[r²SCAN] Au self-diffusion along the Σ5 (210)[001] symmetric tilt grain boundary in fcc Au (remark: this method missed its lab check): formation energy of the Au vacancy = 0.23 eV, formation energy of the Au self-interstitial = 0.47 eV